{"compound": "diffusion of the Co self-interstitial along the Σ5 (310)[001] symmetric tilt grain boundary in fluorite CoSi2", "method": "RPBE", "remark": "not checked against measurements", "segregation energy from the same defect in bulk CoSi2 (negative if bound) [eV]": -0.27}
{"compound": "β-Si3N4(0001) with 6.0 NH2 and 6.0 NH per nm²", "system": "reaction N-H* + Ru(EtCp)2 → N-Ru(EtCp)* + EtCpH (first ligand exchange), 1.50 nm² cell", "method": "r2SCAN+rVV10", "length of the new Ru-N bond in the product [Å]": 1.94}
{"compound": "Ge", "space_group": "#227", "system": "Ge-site Zn impurity at the 90-degree Shockley partial dislocation, Burgers vector 1/6⟨112⟩, line along ⟨110⟩, glide plane (111), core structure: glide set, with the double-period reconstruction, one defect per 16.1 Å of line", "method": "r2SCAN", "distance from Zn to its nearest atom (at the core, charge -2) [Å]": 2.42, "Löwdin charge of Zn (at the core, charge -2) [e]": 1.25, "distance of its best site from the core's centre (charge -2) [Å]": 4.2, "excess Voronoi volume of its best site in the clean core (charge -2) [%]": 7.2}
{"compound": "polar orthorhombic (Pca21) ZrO2 with Lu on 6.25% of the cation sites and compensating vacancies on 1.56% of the O sites", "system": "(111) film at -2% biaxial strain, one quasi-random Zr30Lu2O63 cell", "method": "PBEsol", "remark": "not checked against measurements", "mean static permittivity (at fixed strain)": 25.1, "static permittivity normal to the film (at fixed strain)": 25.7, "mean optical permittivity": 5.43, "static permittivity along the long axis a (at fixed strain)": 21.2, "static permittivity along b (at fixed strain)": 26.2, "static permittivity along the polar axis c (at fixed strain)": 27.9}
{"compound": "(0001) slab in vacuum with 5 cation layers cleaved from bulk wurtzite AlN (space group P6_3mc)", "system": "bare, faces named by its polarization as cut", "method": "HSE06 on r2SCAN+rVV10 geometries", "remark": "not checked against measurements; the film left that phase as it relaxed, and what it became depends on the search; the k-mesh can miss a band edge", "ionisation energy (polarization's positive face) [eV]": 5.88, "ionisation energy (polarization's negative face) [eV]": 5.93, "electron affinity (polarization's positive face) [eV]": 1.04, "electron affinity (polarization's negative face) [eV]": 1.08, "theoretical band gap (counting any surface states) [eV]": 4.85}
{"compound": "the gas-phase dissociative electron attachment e⁻ + GeH3(NMe2) → GeH3 + NMe2⁻", "method": "ωB97M-V//ωB97X-D3(BJ)", "remark": "not checked against measurements", "thermochemical threshold energy at 0 K [eV]": 2.51}
{"compound": "gaseous Ir(CO)2", "system": "name: dicarbonyliridium", "method": "B2GP-PLYP-D3(BJ)//ωB97X-D3(BJ)", "remark": "not checked against measurements; includes a large, rough spin-orbit shift", "vertical electron affinity [eV]": 1.52}
{"compound": "Al atom inserted into amorphous CaMgSi2O6", "system": "charge state +1, EF at midgap, averaged over the lowest-energy site of each cell", "method": "DD-PBE0 on r2SCAN geometries", "remark": "not checked against measurements; a learned potential made the glass", "solution energy (against a free Al atom) [eV]": -4.91}
{"compound": "heavily doped Si (Fd-3m) with Te substituting for 1.85% of the host atoms (9.2×10²⁰ cm⁻³)", "system": "periodic dopants in charge state q = 0, undoped lattice parameters from r2SCAN, w/o SOC", "method": "LAK on r2SCAN geometries", "remark": "not checked against measurements", "shift of the valence band edge on doping (aligned at the host's cores) [eV]": -0.099, "spectral weight kept by the valence band edge [%]": 98, "share of the valence band edge on Te [%]": 3.1, "shift of the conduction band edge on doping (aligned at the host's cores) [eV]": -0.186, "spectral weight kept by the conduction band edge [%]": 81, "share of the conduction band edge on Te [%]": 9.0}
{"compound": "TaN", "space_group": "P-6m2", "system": "free-standing 0.72 nm thick (0001) film, 5 atomic layers, both faces Ta-terminated, with 6.7 N atoms/nm² adsorbed in an ordered layer on the top face", "method": "PBEsol on rescaled r2SCAN geometries", "remark": "not checked against measurements", "adsorption energy per N atom (against ½ N2, negative if bound, without zero-point energy) [eV]": -2.52}
{"compound": "gaseous Zr(O)H2", "system": "name: dihydridooxozirconium", "method": "ωB97M-V without VV10//ωB97X-D3(BJ)", "remark": "not checked against measurements", "mean static electronic polarizability [Å³]": 7.00}
{"compound": "α-cristobalite SiO2(101) with 4.9 single silanols per nm²", "system": "reaction O-H* + WF6 → O-WF5* + HF (first ligand exchange), 1.63 nm² cell", "method": "transition-state theory on HSE06-D3(BJ)//r2SCAN+rVV10", "remark": "r2SCAN+rVV10 missed its lab check on barriers", "log10 of the rate of crossing the barrier in s⁻¹ (from the gas at 1 Torr, per free site, 100 °C)": -6.2, "log10 of the rate of crossing the barrier in s⁻¹ (from the gas at 1 Torr, per free site, 200 °C)": -4.9, "log10 of the rate of crossing the barrier in s⁻¹ (from the gas at 1 Torr, per free site, 300 °C)": -4.1, "log10 of the rate of crossing the barrier in s⁻¹ (from the gas at 1 Torr, per free site, 400 °C)": -3.5, "log10 of the rate constant of crossing the barrier in s⁻¹ (from the adsorbed state, 100 °C)": -0.1, "log10 of the rate constant of crossing the barrier in s⁻¹ (from the adsorbed state, 200 °C)": 2.1}
{"compound": "gaseous SiCl2(CH2CH2CH3)", "method": "ωB97X-D3(BJ)", "dipole moment [D]": 2.41}
{"compound": "melt-quenched amorphous InGaZnO4 (quench rate 3 K/ps)", "system": "O atom (bonded to 1 Ga and 2 Zn; 2.74 Å from the defect) at an O vacancy holding one H (charge +1; as H on metal; the missing O was bonded to 2 Ga and 1 Zn; nearest metals Ga at 1.8 Å, Ga at 2.0 Å, Zn at 2.7 Å, Zn at 2.9 Å and Zn at 3.2 Å)", "method": "LAK on r2SCAN geometries", "remark": "such values missed their lab check; a learned potential made the glass", "quadrupole coupling C_Q of ¹⁷O [MHz]": 5.01}
{"compound": "ZnTe", "space_group": "F-43m", "system": "coherent twin boundary on (111), a rotation twin, under 2% tensile biaxial strain in the plane", "method": "r2SCAN", "remark": "not checked against measurements", "fault energy [mJ/m²]": 14.6}
{"compound": "substitutional F at the O site in a-InGaZnO with In:Ga:Zn = 10:1:1", "system": "O site, pre-defect bonds to In of 2.01/2.12/2.14 Å, EF = EC, vs. ½F2 and ½O2", "method": "r2SCAN", "remark": "a learned potential made the glass; not checked against measurements; one site in one model; in a larger cell the conduction band may take its electrons", "formation energy (charge -1) [eV]": 0.34}